DFT results

Task: estimate the r2SCAN result for substitutional N on the O site in amorphous In-Zn-O (In:Zn = 1:2) (at the oxygen site with four zinc nearest neighbours at 1.88, 1.92, 1.94 and 2.12 Å prior to defect formation) (remark: a learned potential made the glass; not checked against measurements, and a related check on crystals missed; one site in one model; in a larger cell the conduction band may take its electrons).
Answer: transition level (+1/−1) above E_v 0.69 eV